Computed values

A-type La$_{2}$O$_{3}$, complex formed by an O-site vacancy and an Al substitutional on La, charge -2, spin 1, on the O site with 4 La at a mean 2.39 Å, about C1 symmetry, nucleus: La with 6 O at 2.38 to 2.85 Å, 3.92 Å from the atom with the most spin | PBEsol on HSE06 geometries (remark: hardly checked against measurements for such a metal; the ground state is unsure; probably depends on the cell's size; the orbital term is left out, and may be large; the isotropic part lacks core polarization) | isotropic hyperfine constant a$_{iso}$ of ¹³⁹La 35.0 MHz | anisotropic HF constant b of ¹³⁹La (defined by A∥ = a + 2b) 6.64 MHz